At the LDA level, tetragonal ScZrCoZn [P4mm] (+1.5% [001]/[100] shear strain) shows a near-Fermi-level density of states (DOS, window half-width ≈ 0.2 eV) of 0.987 states/eV per atom, an average band velocity magnitude at EF of 2.558 10⁵ m/s and a largest local magnetic moment (spin contribution) of 0.000 Bohr magnetons.
According to HSE, cubic K₂HfRuO₆ [Fm-3m] (at the lattice parameters of K₂NbRuO₆) (remark: doubtful: a missing or small moment may come from starting with too little spin, or none) has a near-Fermi-level density of states (DOS, window half-width ≈ 0.2 eV) of 0.405 states/eV per atom.
According to rev-vdW-DF2, rhombohedral Pt₃TeSe₅ [R3] has a near-Fermi-level density of states (DOS, window half-width ≈ 0.2 eV) of 0.267 states/eV per atom.
At the rVV10 level, SnHgSeTe [P-6m2] shows a near-Fermi-level density of states (DOS, window half-width ≈ 0.2 eV) of 0.201 states/eV per atom.
At the r²SCAN+SOC level, trigonal CuAsSe [P-3m1] shows a near-Fermi-level density of states (DOS, window half-width ≈ 0.2 eV) of 0.283 states/eV per atom.
According to r²SCAN, Au2Pd2In [C2/m] has a near-Fermi-level density of states (DOS, window half-width ≈ 0.2 eV) of 0.345 states/eV per atom and a product of resistivity and electron mean free path, averaged over directions of 9.450 10⁻¹⁶ Ω m².
At the LAK level, cubic AgIn₂ [Fm-3m] (at the lattice parameters of CuIn₂) shows a near-Fermi-level density of states (DOS, window half-width ≈ 0.2 eV) of 0.320 states/eV per atom and an average band velocity magnitude at EF of 13.44 10⁵ m/s.
At the LDA level, trigonal NbTaSi₂C₄ [P3m1] (-2.4% uniaxial strain parallel to [11-20]) shows a near-Fermi-level density of states (DOS, window half-width ≈ 0.2 eV) of 0.412 states/eV per atom, a strain-induced change in total energy of 7.441 meV per atom and a σ_uniaxial (tensile > 0) of -8.230 GPa.
At the r²SCAN+D3(BJ) level, trigonal AsP [P-3m1] (external pressure of 6 GPa) shows a near-Fermi-level density of states (DOS, window half-width ≈ 0.2 eV) of 0.150 states/eV per atom and an average band velocity magnitude at EF of 8.769 10⁵ m/s.
At the GGA-PBEsol level, tetragonal Hf₄ZrN₄ [I4/m] shows a near-Fermi-level density of states (DOS, window half-width ≈ 0.2 eV) of 0.428 states/eV per atom, an isotropic shear modulus μ (Hill approximation) of 129.7 GPa, an isotropic Young's modulus in the Voigt–Reuss–Hill (VRH) scheme of 329.5 GPa, a C11 of 430.2 GPa, a C12 of 125.8 GPa and a C13 of 152.7 GPa.
According to GGA-PBEsol, tetragonal TiRh₂Al [P4/mmm] has a near-Fermi-level density of states (DOS, window half-width ≈ 0.2 eV) of 0.753 states/eV per atom, an average band velocity magnitude at EF of 3.054 10⁵ m/s, a Drude plasma energy ħω_p averaged over directions of 4.078 eV, an in-plane Drude plasma frequency of 4.650 eV, a Drude plasma frequency for light polarized along c of 2.577 eV and a product of resistivity and electron mean free path, averaged over directions of 11.23 10⁻¹⁶ Ω m².
At the HSE level, rhombohedral EuIrCuZn [R3m] shows a near-Fermi-level density of states (DOS, window half-width ≈ 0.2 eV) of 0.338 states/eV per atom, a spin polarisation of the electronic states near the Fermi level of 9.29 % and a largest local magnetic moment (spin contribution) of 6.919 Bohr magnetons.